First-principles data

## Li2NiCu9 (No. 164)
r²SCAN results
volumetric mass density: 7.844 g/cm³
nearest-neighbor distance averaged over all atoms: 2.510 Å
unit-cell parameter a: 5.051 Å
unit cell dimension c: 6.175 Å
average bond length from Li to its 12 closest atoms: 2.529 Å
average bond length from Ni to its 12 closest atoms: 2.515 Å

## ordered Hf1.5Ti1.5Si2 (No. 38)
r²SCAN results
volumetric mass density: 7.954 g/cm³
nearest-neighbor distance averaged over all atoms: 2.563 Å
unit-cell parameter a: 3.458 Å
unit cell dimension b: 9.750 Å
unit cell dimension c: 9.802 Å
average bond length from Hf to its 4 closest atoms: 2.729 Å

## Pd6MgIn (No. 65)
r²SCAN results
volumetric mass density: 10.28 g/cm³
nearest-neighbor distance averaged over all atoms: 2.780 Å
unit-cell parameter a: 5.731 Å
unit cell dimension b: 7.633 Å
unit cell dimension c: 5.741 Å
average bond length from In to its 12 closest atoms: 2.819 Å

## Cu3Ru3Nb2 (No. 164)
r²SCAN results
volumetric mass density: 10.03 g/cm³
nearest-neighbor distance averaged over all atoms: 2.546 Å
unit-cell parameter a: 5.517 Å
unit cell dimension c: 8.540 Å
average bond length from Nb to its 12 closest atoms: 2.734 Å

## W2Re3S6Se4 (No. 8)
r2SCAN+D3(BJ) results
volumetric mass density: 8.417 g/cm³
nearest-neighbor distance averaged over all atoms: 2.413 Å
unit-cell parameter a: 15.74 Å
unit cell dimension b: 3.168 Å
unit cell dimension c: 11.37 Å
cell angle beta (conventional cell): 92.74 deg

## Cs2LiAgCl4 (P4mm)
HSE results
volumetric mass density: 3.506 g/cm³
nearest-neighbor distance averaged over all atoms: 2.749 Å
unit-cell parameter a: 5.016 Å
unit cell dimension c: 9.835 Å
average nearest-neighbor distance for chlorine atoms: 2.528 Å

## Rb3NbSeSTe2 (No. 8)
HSE results
volumetric mass density: 3.672 g/cm³
nearest-neighbor distance averaged over all atoms: 2.775 Å
unit-cell parameter a: 8.889 Å
unit cell dimension b: 12.91 Å
unit cell dimension c: 7.174 Å
cell angle beta (conventional cell): 128.2 deg

## Mn4CoTe6 (R-3)
GGA-PBEsol results
volumetric mass density: 7.790 g/cm³
nearest-neighbor distance averaged over all atoms: 2.608 Å
unit-cell parameter a: 6.839 Å
unit cell dimension c: 16.49 Å
average bond length from Co to its 7 closest atoms: 2.632 Å
average bond length from Mn to its 7 closest atoms: 2.669 Å

## TaAg2Pt2 (Cm)
r²SCAN results
volumetric mass density: 16.11 g/cm³
nearest-neighbor distance averaged over all atoms: 2.739 Å
unit-cell parameter a: 9.067 Å
unit cell dimension b: 3.909 Å
unit cell dimension c: 6.434 Å
cell angle beta (conventional cell): 134.7 deg

## Ti4Co4Cu4Ga2AlIn (No. 121)
r²SCAN results
volumetric mass density: 7.645 g/cm³
nearest-neighbor distance averaged over all atoms: 2.523 Å
unit-cell parameter a: 5.934 Å
unit cell dimension c: 11.88 Å
average bond length from Al to its 8 closest atoms: 2.504 Å
average bond length from In to its 8 closest atoms: 2.678 Å

## Pt2FeNi2Si2 (No. 12)
r²SCAN results
volumetric mass density: 11.60 g/cm³
nearest-neighbor distance averaged over all atoms: 2.371 Å
unit-cell parameter a: 8.131 Å
unit cell dimension b: 3.720 Å
unit cell dimension c: 6.090 Å
cell angle beta (conventional cell): 105.6 deg

## HfTiRu (Cmcm)
r²SCAN results
volumetric mass density: 10.76 g/cm³
nearest-neighbor distance averaged over all atoms: 2.716 Å
unit-cell parameter a: 4.464 Å
unit cell dimension b: 10.09 Å
unit cell dimension c: 4.487 Å
average bond length from Hf to its 14 closest atoms: 3.000 Å

## B4AlSb3As2 (No. 44)
r²SCAN results
volumetric mass density: 5.359 g/cm³
nearest-neighbor distance averaged over all atoms: 2.204 Å
unit-cell parameter a: 3.665 Å
unit cell dimension b: 19.02 Å
unit cell dimension c: 5.205 Å
average bond length from Sb to its 2 closest atoms: 2.295 Å

## TiCr3CuTe8 (No. 160)
r²SCAN results
volumetric mass density: 6.211 g/cm³
nearest-neighbor distance averaged over all atoms: 2.640 Å
unit-cell parameter a: 7.953 Å
unit cell dimension c: 18.86 Å
average bond length from Ti to its 6 closest atoms: 2.776 Å
average bond length from Cr to its 6 closest atoms: 2.738 Å

## Ag2Cu2Cd2SnGeSe8 (No. 5)
GGA-PBEsol results
volumetric mass density: 5.803 g/cm³
nearest-neighbor distance averaged over all atoms: 2.453 Å
unit-cell parameter a: 8.337 Å
unit cell dimension b: 11.45 Å
unit cell dimension c: 8.341 Å
cell angle beta (conventional cell): 90.04 deg

## CoRh3Te4Br4 (No. 160)
r2SCAN+rVV10 results
volumetric mass density: 6.674 g/cm³
nearest-neighbor distance averaged over all atoms: 2.549 Å
unit-cell parameter a: 7.402 Å
unit cell dimension c: 18.84 Å
average bond length from Co to its 6 closest atoms: 2.528 Å
average bond length from Rh to its 6 closest atoms: 2.609 Å